{"formula": "a Si dangling bond (backed by three N) with P in place of the Si near the interface of SiO2 on Si3N4 (model 2)", "case": "2.3 Å into the amorphous Si3N4 from interface 1", "xc": "r²SCAN", "remark": "one site in one model; not checked against measurements", "passivation reaction energy (negative if exothermic) exchanging atoms with black P and Si (Fermi level at mid-gap of amorphous Si3N4) [eV]": 0.37}
{"formula": "Si dangling bond (backed by one Ge, one O and one Si) with P in place of the Si near the interface of SiO2 on Si0.5Ge0.5(001) strained to Si", "case": "0.7 Å into the Si0.5Ge0.5 from interface 2", "xc": "HSE", "remark": "one site in one model; not checked against measurements", "passivation reaction energy (negative if exothermic) exchanging atoms with black P and Si (Fermi level at mid-gap of Si0.5Ge0.5) [eV]": -0.25}